{"formula": "Al(CH3CH(CH2)CH3) adsorbed on Al-terminated D023-ZrAl3(110)", "xc": "rev-vdW-DF2", "shortest bond from adsorbate Al to surface Zr [Å]": 2.70, "shortest bond from adsorbate Al to surface Al [Å]": 2.91, "Al-C bond length within the adsorbate [Å]": 1.99, "longest C-C bond length within the adsorbate [Å]": 1.54}